DFT results

Q: What does HSE give for an O vacancy near the interface of nitrided SiO2 on 4H-SiC(11-20) (2.6 Å into the amorphous SiO2 from interface 1, at a site bonded to 2 Si) (remark: one site in one model; a charge may be bound only by the small cell; this method missed its lab check)?
A: The isotropic Si-29 hyperfine coupling of the atom with the most spin (charge state +1) is -1415.0 MHz.

Task: estimate the HSE result for P on Si's site with added H near the interface of HfO2 on Si(001) (3.1 Å into the Si from interface 1, the upper (001) face of Si against HfO2) (remark: one site in one model; its depth differs with its charge; this method missed its lab check).
Answer: isotropic Si-29 hyperfine coupling of the atom with the most spin (charge state +1) -431.0 MHz

Q: What does HSE give for an interstitial H atom near the interface of a HfSiO₄ layer on Si(001) (7.9 Å into the Si from interface 2, the lower (001) face of Si against HfSiO4, bonded to 2 Si at charge +1, bonded to 1 Si at charge -1) (remark: one site in one model; this method missed its lab check)?
A: The isotropic Si-29 hyperfine coupling of the atom with the most spin (charge state 0) is -137.9 MHz.

Q: What does HSE give for the V_Si(H)_2 defect near the interface of a SiO₂ overlayer on Si-strained Si₀.₇₅Ge₀.₂₅(001) (0.9 Å into the Si0.75Ge0.25 from interface 1) (remark: one site in one model; this method missed its lab check)?
A: The isotropic Si-29 hyperfine coupling of the atom with the most spin (charge state +1) is -273.4 MHz.

Task: estimate the HSE result for a Si vacancy near the interface of ZrO2/SiO2 on Si(001) (7.2 Å into the Si from interface 1, the upper (001) face of Si against SiO2, at a site bonded to 4 Si) (remark: one site in one model; the defect moves or rebonds away from this site; this method missed its lab check).
Answer: isotropic Si-29 hyperfine coupling of the atom with the most spin (charge state -1) -296.5 MHz

Q: What does HSE give for oxygen vacancy near the interface of silicon (111) with SiO₂ (4.5 Å into the amorphous SiO2 from interface 1, at a site bonded to 2 Si) (remark: one site in one model; this method missed its lab check)?
A: The isotropic Si-29 hyperfine coupling of the atom with the most spin (charge state +1) is -1111.0 MHz.

Task: estimate the HSE result for a near-interface V_Si at SiO₂/relaxed Si₀.₅Ge₀.₅(001) (4.9 Å into the Si0.5Ge0.5 from interface 2, at a site bonded to 2 Ge + 2 Si) (remark: one site in one model; this method missed its lab check).
Answer: isotropic Si-29 hyperfine coupling of the atom with the most spin (charge state +1) -274.6 MHz

Q: What does HSE give for nitrogen vacancy near the interface of silicon (111) with Si₃N₄ (4.5 Å into the amorphous Si3N4 from interface 1, at a site bonded to 3 Si) (remark: one site in one model; this method missed its lab check)?
A: The isotropic Si-29 hyperfine coupling of the atom with the most spin (charge state 0) is -588.8 MHz.